Simulation summary

According to r2SCAN molecular dynamics, the Si PKA in Si$_2$N$_2$O (sinoite structure, c < b < a, PKA bonded to 3 N and 1 O, 200-atom cell, 0 K, recoil along [-1 0.3 -0.33], 23° from the nearest bond direction, impact parameter 0.6 Å to the O atom 1.5 Å ahead) (remark: this method missed its lab check in oxides; from the kinematics of one head-on collision with a free atom) has an E$_{min}$ of H ions to transfer E$_d$ (any surviving defect) of 232 eV, an E$_{min}$ of He ions to transfer E$_d$ (any surviving defect) of 71.2 eV, an E$_{min}$ of B ions to transfer E$_d$ (any surviving defect) of 38.7 eV, an E$_{min}$ of F ions to transfer E$_d$ (any surviving defect) of 32.3 eV, an E$_{min}$ of Ar ions to transfer E$_d$ (any surviving defect) of 32.1 eV and an E$_{min}$ of As ions to transfer E$_d$ (any surviving defect) of 39.2 eV.